First-principles data

transition-state theory on r2SCAN+rVV10 run on N adatom on Rh(100) (remark: this method missed its lab check on barriers; the program warned about an electronic state) finished: k_hop per path along the easiest direction (T = 25 °C) = 130 s⁻¹, k_hop per path along the easiest direction (T = 100 °C) = 17000 s⁻¹, k_hop per path along the easiest direction (T = 250 °C) = 4.3e+06 s⁻¹, k_hop per path along the easiest direction (T = 400 °C) = 9.1e+07 s⁻¹
transition-state theory on PBEsol run on a single Ir adatom on Pd(111) (remark: the same calculation in r2SCAN+rVV10 missed its lab check on barriers) finished: k_hop per path along the easiest direction (T = 25 °C) = 2.9e+10 s⁻¹, k_hop per path along the easiest direction (T = 100 °C) = 7e+10 s⁻¹
transition-state theory on PBEsol with r2SCAN+rVV10's prefactor run on single In adatom on H-terminated Si(111) (one H per surface Si atom) (remark: the same calculation in r2SCAN+rVV10 missed its lab check on barriers; only a scale, as the barrier is under 3 kT) finished: k_hop per path along the easiest direction (T = 250 °C) = 6.4e+10 s⁻¹
transition-state theory on PBEsol with r2SCAN+rVV10's prefactor run on Zn adatom on Ir(111) (remark: the same calculation in r2SCAN+rVV10 missed its lab check on barriers) finished: k_hop per path along the easiest direction (T = 25 °C) = 1e+10 s⁻¹, k_hop per path along the easiest direction (T = 100 °C) = 3.1e+10 s⁻¹, k_hop per path along the easiest direction (T = 250 °C) = 1e+11 s⁻¹
transition-state theory on r2SCAN+rVV10 run on lone Co adatom on the Ga-alloyed Cu(111) surface, with Ga in 25% of top-layer sites (remark: not checked against measurements; the added element's arrangement is assumed) finished: k_hop per path along the easiest direction (T = 25 °C) = 8.6e+08 s⁻¹, k_hop per path along the easiest direction (T = 100 °C) = 4.1e+09 s⁻¹, k_hop per path along the easiest direction (T = 250 °C) = 2.4e+10 s⁻¹, k_hop per path along the easiest direction (T = 400 °C) = 6.5e+10 s⁻¹
transition-state theory on RPBE with r2SCAN+rVV10's prefactor run on Si adatom on Au(111) (remark: the same calculation in r2SCAN+rVV10 missed its lab check on barriers) finished: k_hop per path along the easiest direction (T = 25 °C) = 1.1e+10 s⁻¹, k_hop per path along the easiest direction (T = 100 °C) = 3.7e+10 s⁻¹, k_hop per path along the easiest direction (T = 250 °C) = 1.5e+11 s⁻¹
transition-state theory on r2SCAN+rVV10 run on lone Ru adatom on the Pb-alloyed Ta(110) surface, with Pb in 25% of top-layer sites (remark: not checked against measurements; the search for paths was incomplete; a saddle lies slightly off the traced path; probably depends on the cell's size; the added element's arrangement is assumed) finished: k_hop per path along the easiest direction (T = 25 °C) = 1.7e-14 s⁻¹, k_hop per path along the easiest direction (T = 100 °C) = 3.1e-09 s⁻¹, k_hop per path along the easiest direction (T = 250 °C) = 0.0031 s⁻¹, k_hop per path along the easiest direction (T = 400 °C) = 6.5 s⁻¹
transition-state theory on rev-vdW-DF2 with r2SCAN+rVV10's prefactor run on single Ag adatom on clean ZrN(100) (remark: the same calculation in r2SCAN+rVV10 missed its lab check on barriers; the program warned about an electronic state; only a scale, as the barrier is under 3 kT) finished: k_hop per path along the easiest direction (T = 25 °C) = 7.8e+10 s⁻¹, k_hop per path along the easiest direction (T = 100 °C) = 1.4e+11 s⁻¹, k_hop per path along the easiest direction (T = 250 °C) = 2.8e+11 s⁻¹, k_hop per path along the easiest direction (T = 400 °C) = 4.1e+11 s⁻¹
transition-state theory on r2SCAN+rVV10 run on Mg adatom on Ag(100) (remark: this method missed its lab check on barriers) finished: k_hop per path along the easiest direction (T = 25 °C) = 4.4e+06 s⁻¹, k_hop per path along the easiest direction (T = 100 °C) = 7.3e+07 s⁻¹, k_hop per path along the easiest direction (T = 250 °C) = 1.8e+09 s⁻¹, k_hop per path along the easiest direction (T = 400 °C) = 1e+10 s⁻¹
transition-state theory on r2SCAN+rVV10 run on individual fluorine adatom on the surface of monolayer 1T-PtSe2 (remark: this method missed its lab check on barriers; may depend on the cell and k-mesh) finished: k_hop per path along the easiest direction (T = 25 °C) = 2.8e+06 s⁻¹, k_hop per path along the easiest direction (T = 100 °C) = 5.2e+07 s⁻¹, k_hop per path along the easiest direction (T = 250 °C) = 1.5e+09 s⁻¹, k_hop per path along the easiest direction (T = 400 °C) = 9.5e+09 s⁻¹
transition-state theory on rev-vdW-DF2 with r2SCAN+rVV10's prefactor run on a single F adatom on bare GaAs(110) (remark: the same calculation in r2SCAN+rVV10 missed its lab check on barriers; the prefactor is assumed, and may be tenfold off) finished: k_hop per path along the easiest direction (T = 25 °C) = 70 s⁻¹, k_hop per path along the easiest direction (T = 100 °C) = 12000 s⁻¹, k_hop per path along the easiest direction (T = 250 °C) = 4.1e+06 s⁻¹, k_hop per path along the easiest direction (T = 400 °C) = 1e+08 s⁻¹
transition-state theory on r2SCAN+rVV10 run on single Au adatom on a MoSe2 monolayer (remark: this method missed its lab check on barriers; only a scale, as the barrier is under 3 kT) finished: k_hop per path along the easiest direction (T = 25 °C) = 6.3e+10 s⁻¹, k_hop per path along the easiest direction (T = 100 °C) = 8.1e+10 s⁻¹, k_hop per path along the easiest direction (T = 250 °C) = 1.1e+11 s⁻¹, k_hop per path along the easiest direction (T = 400 °C) = 1.2e+11 s⁻¹
transition-state theory on r2SCAN+rVV10 with RPBE's prefactor run on Si adatom on Fe(100) (remark: this method missed its lab check on barriers) finished: k_hop per path along the easiest direction (T = 25 °C) = 4e-10 s⁻¹, k_hop per path along the easiest direction (T = 100 °C) = 1.1e-05 s⁻¹, k_hop per path along the easiest direction (T = 250 °C) = 1.4 s⁻¹, k_hop per path along the easiest direction (T = 400 °C) = 890 s⁻¹
transition-state theory on r2SCAN+rVV10 run on single-atom Ir on monolayer h-BN (remark: this method missed its lab check on barriers; the search for paths was incomplete; functionals disagree on its spin) finished: k_hop per path along the easiest direction (T = 25 °C) = 3.7e+09 s⁻¹, k_hop per path along the easiest direction (T = 100 °C) = 1.4e+10 s⁻¹, k_hop per path along the easiest direction (T = 250 °C) = 6.5e+10 s⁻¹
transition-state theory on RPBE with r2SCAN+rVV10's prefactor run on a single In adatom on TiN(111), with a full layer of O in the places of the next N (remark: the same calculation in r2SCAN+rVV10 missed its lab check on barriers; an idealized termination; only a scale, as the barrier is under 3 kT) finished: k_hop per path along the easiest direction (T = 25 °C) = 4.2e+11 s⁻¹, k_hop per path along the easiest direction (T = 100 °C) = 5.1e+11 s⁻¹, k_hop per path along the easiest direction (T = 250 °C) = 6.3e+11 s⁻¹, k_hop per path along the easiest direction (T = 400 °C) = 7.1e+11 s⁻¹
transition-state theory on PBEsol run on Mn adatom on Ti(0001) (remark: the same calculation in r2SCAN+rVV10 missed its lab check on barriers; a lower route may have been missed; the program warned about an electronic state; functionals disagree on its spin; only a scale, as the barrier is under 3 kT) finished: k_hop per path along the easiest direction (T = 400 °C) = 5.1e+11 s⁻¹